Computed values

hafnium diboride [P6/mmm], substitutional Ti impurity at the Hf site (Ti_Hf), element-rich limits at μi = μi(pure element) or where a vacancy formation energy reaches zero, other compounds neglected / optB86b-vdW on r2SCAN geometries (remark: not checked against measurements; may not be converged with the cell's size) / Ti impurity formation energy in the Hf-rich limit, referenced to bulk Ti: 0.10 eV / Ti impurity formation energy in the B-rich limit, referenced to bulk Ti: -3.02 eV
AlN(0001), with OH on three in four of the top Al atoms and H2O on the rest, N atom (bonded to 2 C and Hf) of intact adsorbed Hf(NMe2)4, coverage 1.00 per nm² / PBEsol ΔSCF on r2SCAN+rVV10 geometries (remark: not checked against measurements; the slab has an unscreened polarization field; the surface is metastable, as it has a lower form; at best metastable, as a reacted form is lower) / N 1s core-level shift with respect to N bound to 2 C and Hf in gas-phase Hf(NMe2)4: -0.88 eV
bare W(110), ordered monolayer of the carboxylic acid C13H26O2 (R-COOH → RCOO* + ½ H2, R = dodecyl), 4.72 molecules per nm², 1 per cell / r2SCAN+rVV10 on rev-vdW-DF2 geometries (remark: not checked against measurements; a carboxylate has bent over, and binds through its carbon too) / average reaction energy per adsorbate (uncoated surface and gas as reference, negative = favourable): -3.31 eV
strontium titanate [Pm3̄m], cleavage on the (110) plane, cubic perovskite, step-terminated cut, periodic cell of 5.52 Å by 7.81 Å in the cleavage plane / HSE06 on r2SCAN geometries (remark: not checked against measurements; in r2SCAN the structure is unstable, or nearly so, even before it's strained; may depend on the slab's thickness) / work of cleavage into two relaxed surfaces with the energetically most favourable structure found at the r2SCAN level: 2.22 J/m2
transition state in the aqueous oxidation of the Ge-Si bond of GeH(SiH3)2-SiH3 (a cluster model of SiGe) by peracetic acid with HF, 3 further explicit waters, etchant at 1 mol/L, its parts already together, one-step oxidation; at this point: Ge-O forms, Si-O forms, Ge-Si breaks, O-O breaks and 4 H transfers / B3LYP-D4/C-PCM / internuclear distance of the scissile Ge–Si bond to the leaving group: 2.500 angstrom / imaginary frequency (absolute value): 482 1/cm / internuclear distance of the nascent Ge–O bond: 2.667 angstrom / ∠(forming bond, bond to LG): 42 °
clean Ru(0001), band of the up-and-down vibration of H bonded to three Ru (mixed with the in-plane vibration of H bonded to three Ru; 3 modes per cell) at the reacting site after the step SiH3* → SiH2* + H* (earlier: SiH4 dissociates at its bond to H), 1.0 nm² supercell / DFT (PBEsol) (remark: such values missed their lab check in r2SCAN+rVV10; other bonds also changed, which the equation doesn't show; the product may have lower forms) / intensity-weighted band centre (harmonic): 1287 1/cm
rutile GeO2 [P42/mnm], As on Ge's site next to Si on Ge's site, charge -1, C2v symmetry, local vibrational mode: the only one, in a phonon gap / DFT (r2SCAN) (remark: its lab check passed, but had no case like this; may lie within the host's longitudinal optical band) / harmonic wavenumber: 486 1/cm / wavenumber ν̃ in the harmonic approximation (Si-30 replacing Si-28 on the defect's Si site): 484 1/cm
bilayer of MoSiGeN4 (N-Ge-N-Mo-N-Si-N from the bottom) on MoSiGeN4 (N-Si-N-Mo-N-Ge-N from the bottom) sliding from AbBcBbA BcCaCcB to AbBcBbA CaAbAaC stacking, bottom-up stacking notation, uppercase anions / DFT-LDA (remark: not checked against measurements) / in-plane lattice parameter a constrained to the monolayer value: 2.927 angstrom / electrostatic potential step change (top − bottom, in vacuum): -179.9 mV / switchable 2D polarization (half the absolute change in out-of-plane dipole moment per unit area): 0.796 pC/m / activation energy for interlayer sliding: 11.60 meV per unit cell / sliding energy barrier per unit area: 1.563 meV/Å^2 / critical shear stress for interlayer sliding: 469 MPa
perovskite cell of 8 BaTiO₃ units with co-substitution of 2 Ba by La and 2 Ti by Sc, stress-free SQS, one configuration, sp. gr. Cm, pseudocubic c ≥ b ≥ a / r2SCAN+rVV10 (remark: not checked against measurements; the cell is polar, so this may be a frozen ferroelectric's response; includes local shifts around the defects) / polarization P from ionic displacements and formal charges: 21.1 μC/cm²
(001)-oriented ferroelectric KNbO₃ film (P4mm) sandwiched between short-circuited ruthenium-terminated RuAl(001) electrodes, thickness 16 cation planes, NbO₂ at the lower interface and KO at the upper, CsCl-type RuAl electrodes at the film's in-plane lattice constant, abrupt interfaces, one domain, P↑ pointing at the top interface, planes counted from the bottom, the interface P points away from / r2SCAN+rVV10 (remark: not checked against measurements; the electrode is strained by up to 5.8%) / mean net Bader charge on the cations of cation layer 1: 2.54 e / mean net Bader charge on the cations of cation layer 2: 0.83 e / mean net Bader charge on the cations of cation layer 3: 2.86 e / mean net Bader charge on the cations of cation layer 4: 0.83 e / mean net Bader charge on the cations of cation layer 5: 2.86 e / mean net Bader charge on the cations of cation layer 6: 0.83 e
HZO [Pc], Y-C pair (Y_Zr–C_O), polar orthorhombic phase, Hf and Zr in alternate (001) planes, charge -1, at a 4-fold site of O, C1 symmetry, local vibrational mode: the only one, an asymmetric Hf-C-Zr stretch / RPBE at r2SCAN's lattice (remark: its lab check passed, but had no case like this) / harmonic wavenumber: 837 1/cm
Si(110), with one H on each top Si atom, etch step (*Si)SiH3 + *Si-H → *Si-*Si + SiH4(g) (SiH4 leaving, with a neighbour's H; once the site has reacted with 2 H2), 1.25 nm² cell / r2SCAN+rVV10 (remark: may include the relief of strain in an etched pit) / zero-point vibrational energy correction to the reaction energy, products at infinite separation: -0.09 eV
layered hexagonal phase of Al₀.₆₇Sc₀.₃₃N containing calcium at 8.33% and hafnium at 8.33% of the cation sites, constrained to stay flat, 0 GPa, Al₂₄Sc₁₆Hf₄Ca₄N₄₈ quasirandom supercell, single configuration / DFT (r2SCAN) (remark: not checked against measurements) / E − Ewz: 61.5 meV per formula unit
amorphous Si3N4 with 4.3 NH2 and 4.3 NH per nm², etch step (*N)SiF3 + HF(g) → *NH + SiF4(g) (HF breaking the last Si-N back bond; once the site has reacted with 2 HF), at the Si that starts bonded to F at 1.57, F at 1.58, F at 1.59 and N at 1.68 Å, whose 1.68 Å bond breaks, 1.16 nm² cell / rev-vdW-DF2//r2SCAN+rVV10 (remark: not checked against measurements; its edge-sharing tetrahedra may be unusually reactive; one patch of a glass that a learned potential made; one site of one small amorphous model; the reference surface relaxed to a lower form; the surface is metastable, as it has a lower form) / reaction energy from separated reactants to separated products: -0.80 eV / ΔE (separated reactants → adsorbed products): -1.09 eV / energy required to desorb the volatile reaction product: 0.29 eV
4H-silicon carbide, substitutional Co impurity at the Si site (Co_Si), 4H polytype, charge +1, on the Si site with 4 C at 1.89 to 1.90 Å, atom: Co with 4 C at 1.88 to 1.90 Å, part of the defect / PBEsol ΔSCF on r2SCAN geometries (remark: such values missed their lab check, which had only other elements) / Co 2p binding energy minus that of interstitial cobalt in charge state -1: 3.60 eV
a shorted capacitor of tetragonal (P42/nmc) ZrO2 (100) between Ta-ended TaN(111) electrodes, 8 cation planes thick, clamped to the polar phase's lattice, pseudocubic indices, fourfold axis in the plane along the polar phase's long axis, rock-salt TaN strained to fit the film, abrupt single-domain model, at the wider of its two interfaces / r2SCAN+rVV10 (remark: not checked against measurements; an electrode reconstructed) / distance along the interface normal from the film's last cations to the 1st electrode layer: 2.70 angstrom / out-of-plane buckling of the electrode's atomic layer adjacent to the film: 0.15 angstrom / net Bader charge on the half of the electrode adjacent to the interface: 4.46 e/nm² / average Bader charge of the film's outermost O atoms: -1.36 e / largest outward offset of the film's O from its terminal cation layer: 1.54 angstrom
amorphous-phase In₂O₃, In atom (bonded to 5 O; 2.84 Å from the defect) at interstitial H (charge -1; as a hydroxyl; nearest metals In at 2.5 Å, In at 2.7 Å, In at 2.8 Å, In at 2.9 Å and In at 2.9 Å) / DFT (r2SCAN) (remark: not checked against measurements; a learned potential made the glass; it may ionize in a larger cell; metals trap two of the electrons, and in HSE06 such forms are almost never as stable as charge +1; includes a lasting rearrangement of the glass; without the cell's charged background, about 0.2 eV higher per unit of positive charge; with the core hole its sign may differ) / In 1s XPS binding energy shift (initial-state approximation) referenced to the mean of all In sites in the defect-free film: 0.39 eV / initial-state chemical shift of the In 1s XPS binding energy from the same atom's defect-free value: 0.13 eV
β-gallium oxide [C2/m], Si-Mg pair (Si_Ga–Mg_Ga), charge +1, spin 1/2, on the Ga site with 4 O at a mean 1.84 Å and the Ga site with 6 O at a mean 2.00 Å, about C1 symmetry, nucleus: Ga with 4 O at 1.83 to 1.87 Å, 4.36 Å from the atom with the most spin / hybrid DFT (HSE06) / net unpaired spin inside the atomic Voronoi polyhedron: 0.001 electrons / p contribution to the site's PAW-sphere spin magnetisation: 0.001 electrons / integrated d spin density inside the atomic PAW sphere: 0.001 electrons
bare diamond(100), with symmetric dimers (2×1), etch step CF4(g) → CF3 (on 1 C) + F (on 1 C) (CF4 breaking its C-F bond), 1.01 nm² cell / HSE06-D3(BJ)//r2SCAN+rVV10 (remark: not checked against measurements; r2SCAN+rVV10's magnetism here may be an artefact) / adsorption energy E_ads before reaction (negative = exothermic): -0.14 eV / reaction energy ΔEr (product relative to isolated reactants): -2.09 eV
gaseous AlH(OH), name: hydrido(hydroxo)aluminium / binary-encounter-Bethe (BEB) theory on G0W0 levels//ωB97X-D3(BJ) (remark: not checked against measurements) / Maxwellian electron-impact ionization rate coefficient at Te = 2 eV: 3.5e-16 m³/s / Maxwellian electron-impact ionization rate coefficient at Te = 3 eV: 2.1e-15 m³/s / Maxwellian electron-impact ionization rate coefficient at Te = 5 eV: 1.1e-14 m³/s / Maxwellian electron-impact ionization rate coefficient at Te = 10 eV: 4.7e-14 m³/s
reaction of HF with Ge(OH)F₂–OSiH₃ (model compound for oxidized SiGe) that cleaves the Ge–O linkage in aqueous solution, microsolvated by 3 extra waters, 1 mol/L etchant, associative route / B3LYP-D4/C-PCM (remark: this method missed its lab check; another path, with a much lower barrier, may be taken instead) / increase in Gibbs energy at 25 °C across the pair of points setting the barrier in ωB97M-V: 41.7 kJ/mol
hafnium-doped In₂O₃ (Ia-3) containing 4.8×10²⁰ cm⁻³ of substitutional Hf_In (1.56% of that sublattice), neutral dopant in a periodic supercell, site coordinated by 6 O, undoped r2SCAN lattice parameters, site symmetry 2, without SOC / LAK on r2SCAN geometries (remark: the same calculation in HSE06 missed its lab check; another form is close in energy, and other methods may prefer it) / theoretical carrier-induced bandgap shift at matched electron density (undoped host, uniform neutralising background): -0.002 eV / optical gap widening in a charged cell of the undoped host with as many extra electrons and a uniform positive background: 0.820 eV / optical mass of the pristine host at the same free-electron density with compensating jellium: 0.334 m_e / unscreened free-carrier plasma energy of the undoped crystal with as many electrons and a uniform neutralising background: 1.40 eV
reaction Hf(N(CH3)2)3(Cp)* + H* → Hf(N(CH3)2)2(Cp)* + HN(CH3)2* on Si-terminated HfSi(210) (axes b < c < a) / r2SCAN+rVV10//rev-vdW-DF2 (remark: the same calculation in rev-vdW-DF2 missed its lab check; only an estimate, as no saddle converged) / ETS − EIS, with the reactants adsorbed separately as the initial state: 1.66 eV
aqueous conversion of [Bi(SO4)2(H2O)6]⁻ (distorted dodecahedral, singlet, ligand bound by 2 sulfuryl O) to [Bi(SO4)2(H2O)5]⁻ (square antiprismatic, singlet, ligand bound by 3 sulfuryl O), balanced by liquid water; ligand, in any protonation state: sulfate / PBE0-D3(BJ)/SMD//B3LYP-D4 with no outer waters (remark: not checked against measurements) / standard ΔG at 25 °C: 7.6 kJ/mol